Q: What does HISS give for a (112̄0) slab of BaPdAs (P6̄m2, hexagonal) (slab thickness = 6.5 Å)?
A: The DOS within ~0.2 eV of EF is 0.327 states/eV per atom.

Q: What does BLYP give for the (110) surface of V2Pt3Zn (P4/mmm) (5.8 Å film)?
A: The DOS within ~0.2 eV of EF is 0.879 states/eV per atom.

Task: estimate the hybrid DFT (HSE06) result for a (0001) slab of hexagonal C40 titanium disilicide (slab thickness = 4.4 Å).
Answer: DOS within ~0.2 eV of EF 0.475 states/eV per atom

Task: estimate the HSEsol result for the (311) surface of Mn3Pt (Pm-3m) (5.4 Å film) (remark: doubtful: the result may owe much to the strain of another method's geometry).
Answer: DOS within ~0.2 eV of EF 0.302 states/eV per atom, spin polarization ratio near the Fermi energy -28.44 % and largest local magnetic moment (spin contribution) 4.326 Bohr magnetons

Task: estimate the DFT (r2SCAN) result for a (110) slab of HfPt₂Au (P4/mmm, tetragonal) (slab thickness = 9.7 Å).
Answer: DOS within ~0.2 eV of EF 0.379 states/eV per atom

Task: estimate the HLE17 result for HfPdCuGa (F4̄3m, cubic).
Answer: DOS within ~0.2 eV of EF 0.346 states/eV per atom and mean Fermi velocity ⟨vF⟩ 4.975 10⁵ m/s

Task: estimate the hybrid DFT (HSE06) result for the (110) surface of TiNiCuAl (F-43m) (10.4 Å film).
Answer: DOS within ~0.2 eV of EF 0.334 states/eV per atom

Q: What does hybrid DFT (HSE06) give for a (112̄0) slab of Sc₂AsS (R3̄m, rhombohedral) (slab thickness = 5.6 Å)?
A: The DOS within ~0.2 eV of EF is 0.246 states/eV per atom.

Q: What does r2SCAN+SOC give for VWTaC₃ (P3m1, trigonal)?
A: The DOS within ~0.2 eV of EF is 0.483 states/eV per atom.

Q: What does hybrid DFT (HSE06) give for a slab model of the (111) surface of TaRh₃ (with a thickness of about 11 Å)?
A: The DOS within ~0.2 eV of EF is 0.634 states/eV per atom.

Q: What does DFT (PBEsol) give for Sr4S3 (R-3m)?
A: The DOS within ~0.2 eV of EF is 0.319 states/eV per atom, the Hill-averaged shear modulus GH is 19.79 GPa, the VRH-averaged elastic modulus E is 50.67 GPa, the elastic modulus C11 is 69.85 GPa, the elastic modulus C12 is 23.71 GPa and the elastic modulus C13 is 22.09 GPa.

Q: What does DFT (PBEsol) give for a (101) slab of Pt₄Pd₅Ge₄ (I4/m, tetragonal) (slab thickness = 11.1 Å)?
A: The DOS within ~0.2 eV of EF is 0.421 states/eV per atom.

Task: estimate the DFT (PBEsol) result for a (100) slab of PtCu₃ (I4/mmm, tetragonal) (slab thickness = 3.7 Å) (remark: doubtful).
Answer: DOS within ~0.2 eV of EF 0.515 states/eV per atom

Q: What does rMS-RPBEl give for a (101̄0) slab of Ir₅Co (P6̄2m, hexagonal) (slab thickness = 16.1 Å) (remark: not the ground state)?
A: The DOS within ~0.2 eV of EF is 1.182 states/eV per atom, the spin polarization ratio near the Fermi energy is 1.92 % and the largest local magnetic moment (spin contribution) is 1.756 Bohr magnetons.

Q: What does hybrid DFT (HSE06) give for Sc3Pd2 (P4/mmm)?
A: The DOS within ~0.2 eV of EF is 0.800 states/eV per atom.

Task: estimate the DFT (PBEsol) result for the (100) surface of WTaAs3 (C2/m) (5.5 Å film).
Answer: DOS within ~0.2 eV of EF 0.571 states/eV per atom

Task: estimate the HSEsol result for the (001) surface of Ti5NbAl6 (Immm) (11.9 Å film).
Answer: DOS within ~0.2 eV of EF 0.519 states/eV per atom

Task: estimate the hybrid DFT (HSE06) result for a (100) slab of ThRh₂B₂C (I4/mmm, tetragonal) (slab thickness = 7.7 Å).
Answer: DOS within ~0.2 eV of EF 0.302 states/eV per atom

Q: What does DFT (PBEsol) give for a (001) slab of ZrRh₈Sb₂ (Immm, orthorhombic) (slab thickness = 18.2 Å)?
A: The DOS within ~0.2 eV of EF is 0.954 states/eV per atom.

Task: estimate the DFT (PBEsol) result for a (100) slab of Sc₄Ge₂O (I4/mmm, tetragonal) (slab thickness = 6.2 Å).
Answer: DOS within ~0.2 eV of EF 1.060 states/eV per atom

Q: What does HSEsol give for a (100) slab of ZrTi₄ (I4/m, tetragonal) (slab thickness = 13.1 Å)?
A: The DOS within ~0.2 eV of EF is 0.866 states/eV per atom.

Q: What does MVS give for Nb₂S (P4/nmm, tetragonal)?
A: The DOS within ~0.2 eV of EF is 0.639 states/eV per atom.

Q: What does HISS give for Mn₂Co₃Al (Cmmm, orthorhombic)?
A: The DOS within ~0.2 eV of EF is 0.403 states/eV per atom, the spin polarization ratio near the Fermi energy is -41.61 % and the largest local magnetic moment (spin contribution) is 3.718 Bohr magnetons.

Task: estimate the DFT (r2SCAN) result for a (100) slab of WFeIr₂ (I4/mmm, tetragonal) (slab thickness = 3.8 Å).
Answer: DOS within ~0.2 eV of EF 1.092 states/eV per atom, spin polarization ratio near the Fermi energy -10.27 % and largest local magnetic moment (spin contribution) 3.005 Bohr magnetons